Simulation summary

Task: estimate the r2SCAN meta-GGA result for TiZr on amorphous HfO2 (remark: a learned potential made the glass).
Answer: electrode work function (WF) after interface cleavage 3.51 eV and unrelaxed interfacial separation energy per unit area 3.93 J/m2

Task: estimate the r²SCAN+rVV10 with HSE06 band edges result for R3̄m Sb₂Te₃(0001) deposited on F4̄3m BN(110).
Answer: valence band offset ΔEv (positive if lower in BN) 3.11 eV and conduction band offset ΔEc (positive if lower in BN) -2.47 eV

Task: estimate the r²SCAN+rVV10 result for the Pnma Ni₂Ge(100)/P2₁/m Ir₄Si₅(001) interface.
Answer: interfacial work of separation 3.07 J/m2, shortest nearest-neighbour distance across the interface 2.21 angstrom and contact potential difference Φ(Ni₂Ge) − Φ(Ir₄Si₅) 0.400 eV

Q: What does r²SCAN+rVV10 with HSE06 band edges give for an Al(100) contact to monolayer WSSe (Se side down) (remark: this method failed a lab check: a barrier's change between two contacts, against spectra)?
A: The Schottky barrier height for electrons is 1.05 eV and the Schottky barrier height for holes is 0.883 eV.